DFT results

Crystal; Space group; Theory; Result
ordered Mg0.5Cd0.5Se0.5S0.5; P3m1, No. 156; r2SCAN+rVV10; calculated band gap Eg 1.95 eV
SnSiO3; P2/c; DFT (r2SCAN); calculated band gap Eg 2.83 eV
Cs4SnS4; P-43n, No. 218; r2SCAN+rVV10; net magnetic moment μ 0.00 Bohr magnetons per atom
(0 0 1)-oriented scheelite-type SrZnF4 surface; -; DFT (r2SCAN); IP 8.30 eV
W2Co3Si Laves phase; -; DFT (r2SCAN); "vF (rms) 2.11 10⁵ m/s; unscreened plasma frequency along a 2.66 eV; b-axis plasma frequency 2.66 eV; ωp,c 3.32 eV"
(0001)-oriented CdClF surface; R-3m, No. 166; HSE06, as a correction to r2SCAN+rVV10; "HSE06 depth of the valence band maximum below the vacuum level 9.05 eV; HSE06 electron affinity of the most stable surface 4.42 eV"
La3Cu3Sn2Se2; I2_13, No. 199; DFT (r2SCAN); electronic dielectric permittivity εel (r2SCAN meta-GGA) 22.99
Sr6PdTi5V12O48; P-1, No. 2; DFT (r2SCAN); net magnetic moment μ 0.00 Bohr magnetons per atom
ordered Cs1.75Li0.25PtBr2Cl4; Cmm2, No. 35; HSEsol, of the electrons alone, at long wavelengths; "index of refraction 1.770; refractive index anisotropy (Δn) 0.087"
KRh2Sb2; P4/nmm, No. 129; r2SCAN+rVV10; formation enthalpy -0.42 eV atom⁻¹
Sr2PtO3; Ama2, No. 40; r2SCAN+rVV10; calculated band gap Eg 1.17 eV
Mg3N6Te2; C2/m, No. 12; HSE06 with spin-orbit coupling; calculated band gap Eg 2.77 eV